Computed values

When the cleavage of the Al–As bond by HCl in water for the Al(OH)2(H2O)-AsH2 cluster model of AlAs (3 extra explicit H2O, [preassociated etchant] = 1 M, direct route, no adduct) is calculated with ωB97M-V/C-PCM//B3LYP-D4 (remark: this method missed its lab check; the change with temperature is unreliable; the metal has fewer neighbors than in many solids, so may react far more easily than its film; the metal may hold too few waters; ωB97M-V's barriers on metals are below measured ones), the log10 k (Eyring, per bond, k in s⁻¹, 80 °C, 1 M preassociated etchant) is 3.0.
When an O atom (of a hydroxyl; neighbours Zn at 2.03 Å (which has 4 O), Zn at 2.07 Å (5 O), Zn at 2.24 Å (4 O); H at 0.993 Å; 0.99 Å from the defect) at interstitial H (charge -1; as a hydroxyl; nearest metals Zn at 2.2 Å, Zn at 2.3 Å, Zn at 2.3 Å, Zn at 2.4 Å and Zn at 2.5 Å) in amorphous Ga-Zn oxide (Ga:Zn = 1:5) is calculated with LAK on r²SCAN geometries (remark: such values missed their lab check; a learned potential made the glass; it may ionize in a larger cell; metals trap two of the electrons, and in HSE06 such forms are almost never as stable as charge +1), the C_Q(¹⁷O) is -5.40 MHz and the electric field gradient asymmetry parameter is 0.40.
We ran RPBE on In 2-atom cluster supported on TiN(111) with a complete NH layer occupying the next layer of N sites (before reaction with the surface) (remark: the same calculation in r2SCAN+rVV10 missed its lab check; the heaped form may be barely stable, or a saddle; an idealized termination) and found that its energy of the heaped or upright form relative to the flat-lying form is 0.37 eV.
We ran PBEsol on HSE06 geometries on F on O's site next to Y on Zr's site in monoclinic ZrO2 (space group P21/c) (charge -1, spin 1/2, on the O site with 3 Zr at a mean 2.09 Å, about C1 symmetry, nucleus: F with 2 Zr at 2.18 to 2.24 Å, 1 Y at 2.24 Å and 1 O at 2.51 Å, part of the defect, 2.18 Å from the atom with the most spin) (remark: in a test radical the isotropic part was over 25% off the all-electron value) and found that its Fermi contact hyperfine constant for ¹⁹F is 2.27 MHz and its anisotropic ¹⁹F hyperfine constant b (A∥ = a + 2b) is 6.61 MHz.
When nitrogen on the oxygen site with added hydrogen near the interface of a-Al2O3 on a-InGaZnO4 (0.2 Å into the a-InGaZnO4 from interface 1) is calculated with r²SCAN (remark: one site in one model; one charge is only metastable; the glass itself may hold the carrier; the passivant doesn't stay bonded at the defect; includes a wider rearrangement of the stack; its depth differs with its charge; the same calculation in HSE06 missed its lab check), the +5/+4 CTL referenced to the VBM of amorphous InGaZnO4 is 1.53 eV.
When Cu migration by the vacancy mechanism in TaN (space group P-62m) (on Ta's site, paired with a vacancy of Ta) is calculated with PBEsol on r²SCAN geometries (remark: the same calculation in r2SCAN missed its lab check; may not be converged with the cell's size), the activation energy of diffusion at a fixed vacancy concentration is 4.00 eV.
When the recoil ejection of GaF from the surface of GaN (10-10) bearing one F on every topmost Ga atom and one H on every topmost N atom (GaF launched as a whole with 11.17 eV along the outward normal, its Ga having 3 bonds to surface N and lying 1.60 Å below the outermost atom, 0.99 nm² surface cell, T = 0 K, single trajectory) is calculated with r²SCAN molecular dynamics, the sum of the sphere-projected local magnetic moments on the GaF at 155.8 fs is 0.01 Bohr magnetons.
When the dissociation Si3H8* → SiH3SiH2SiH2* + H* on the mixed Ru/Si-terminated RuSi(110) surface (CsCl structure) precovered with 2.1 tmm per nm² (0.97 nm² cell, tmm: trimethylenemethane) is calculated with harmonic transition-state theory on r²SCAN+rVV10//rev-vdW-DF2 (remark: the same calculation in rev-vdW-DF2 missed its lab check on clean surfaces' barriers), the log10(reaction probability per collision from the gas) at 300 °C, site blocking by the layer ignored is 0.0.
When the band of the umbrella of CH3 bonded to Si (3 modes per cell) at the reacting site before the step O-H* + HfCl4 → O-HfCl3* + HCl on α-cristobalite SiO2(101) with OSi(CH3)3 and OH surface densities of 2.4 and 2.4 nm⁻², respectively (supercell cross-section 1.6 nm²) is calculated with PBEsol (remark: not checked against measurements; one of several forms of this termination), the infrared band strength per cell for out-of-plane polarisation is 2.1 km/mol.
We ran DD-r²SCAN on an aluminum vacancy (V_Al) in theta-Al2O3 (space group C2/m) (Al sublattice position coordinated by 4 O atoms, mean separation 1.77 Å, total spin magnetization 2 μB (charge state -1), 1 μB (charge state -2), metastable state of the -1 defect) (remark: such values missed their lab check) and found that its Franck–Condon relaxation energy in charge state -1 after a vertical transition from charge state -2 is 1.61 eV, its Huang–Rhys factor in charge state -1, starting from the geometry of charge state -2 is 23, its ħΩ (charge -1, -1/-2 configuration coordinate) is 63 meV, its Franck–Condon relaxation energy in charge state -2 after a vertical transition from charge state -1 is 1.70 eV, its Huang–Rhys factor in charge state -2, starting from the geometry of charge state -1 is 23 and its ħΩ (charge -2, -1/-2 configuration coordinate) is 68 meV.
We ran DD-PBE0 on HSE06 geometries on a nitrogen–chlorine defect pair (N_i–Cl_C) in 4H-SiC (4H polytype, charge -1, spin 1/2, on the hexagonal site of C, about Cs symmetry, nucleus: Si with 3 C at 1.90 Å, 1 Cl at 1.94 Å and 3 Si at 2.51 Å, with the most spin) and found that its Voronoi atomic spin population ρ is 0.264 electrons.
We ran r²SCAN with a full core hole on an O atom (of a hydroxyl; neighbours Ga at 1.90 Å (which has 5 O), Zn at 2.02 Å (4 O); H at 0.973 Å; 0.97 Å from the defect) at interstitial H (charge +1; as a hydroxyl; nearest metals Ga at 2.4 Å, Ga at 2.4 Å, Zn at 2.5 Å, Zn at 2.6 Å and Zn at 2.9 Å) in amorphous Ga-Zn oxide (Ga:Zn = 1:1) (1 eV broadening, energy scale calibrated to ZnO's measured peak) (remark: such values missed their lab check; a learned potential made the glass) and found that its E_onset (O K-edge, σ = 0.25 Mb) is 533.75 eV, its normalized first moment of the O K-edge XAS spectrum over 528–548 eV is 539.78 eV, its oxygen K-edge absorption peak energy (1st of 2 peaks) is 535.8 eV and its O K-edge NEXAFS peak energy (2nd peak out of 2) is 539.6 eV.